1. tetragonal Pb4AuAgCa2 in P-4m2, No. 115: LDA (remark: doubtful: it includes the strain energy of another functional's geometry) ΔH_mix relative to CaAgPb2 (P4/nmm) and CaAuPb2 (P4/nmm) -3.540 meV per atom
2. Ca4Ag3AuPb8 in I-42m: BEEF-vdW (remark: doubtful: it includes the strain energy of another functional's geometry) ΔH_mix relative to CaAgPb2 (P4/nmm) and CaAuPb2 (P4/nmm) 0.134 meV per atom